| Formula | Space group | System | Theory | Volume [Å³/atom] |
|---|---|---|---|---|
| ZrTiFe2Ir2Ga2 | I222, #23 | - | r²SCAN | 14 |
| Kr | Fm-3m | - | HSE06+D3 | 55 |
| CuY | Pm-3m | - | GGA-PBEsol | 20 |
| Cs2MoF5 | P4/mmm | - | PET-OMat-S (machine-learned potential) | 25 |
| FePt4Zn | P4/mmm, #123 | (001) plane strained biaxially by -4.5% | SCAN+rVV10 | 13 |
| niobium diboride (NbB2) | P6_3/mmc, #194 | - | r²SCAN | 10 |
| ordered chalcopyrite zinc tin phosphide | - | (110) plane strained biaxially by +2% | PET-OMAD-S (machine-learned potential) | 23 |
| Cd3GeS3Te | Amm2, #38 | (001) plane strained biaxially by -4.5% | GGA-PBEsol | 25 |